Within LAK with a full core hole on r2SCAN geometries, the O atom (of those within 4 Å) whose 1s level changes most at an O vacancy (charge +2) in amorphous In-Ga-Zn-O (In:Ga:Zn = 1:2:1) (remark: such values missed their lab check; a learned potential made the glass; some sites aren't minima in HSE06; some sites include a lasting rearrangement of the glass) is found to have an arithmetic mean of the oxygen K-edge onsets of the 3 sites whose bonding environment is 3 Ga (defined at 0.25 Mb, 1 eV spectral broadening, energy axis calibrated with the measured ZnO peak) of 532.26 eV, an onset energy of oxygen K-shell absorption (0.25 Mb crossing, 1 eV spectral broadening, calibrated with the measured ZnO peak, average of the 3 atoms with bonds to 2 In and 1 Ga) of 531.38 eV, an onset energy of oxygen K-shell absorption (0.25 Mb crossing, 1 eV spectral broadening, calibrated with the measured ZnO peak, average of the 3 atoms with bonds to 1 In and 2 Ga) of 532.00 eV, a mean O K-edge absorption onset over the 4 sites bonded to 1 In, 2 Ga and 1 Zn (cross-section threshold 0.25 Mb, 1 eV broadening, calibrated to the measured ZnO peak) of 532.09 eV, a center of gravity of the O K-edge absorption from 528 to 548 eV (mean of 34 sites, 1 eV broadening, energy scale calibrated to the measured ZnO peak) of 538.47 eV and a lowest O K-edge XAS centroid among 34 sites (528–548 eV window, 1 eV broadening, aligned to the experimental peak of ZnO) of 538.09 eV.